First-principles data

Crystal & Space group & Case & Theory & Work function φ [eV] \\
\hline
(110)-oriented Hf$_{3}$Co$_{2}$Si$_{4}$ surface & C2/m & 3.6 Å film & DFT-r2SCAN & 3.9 \\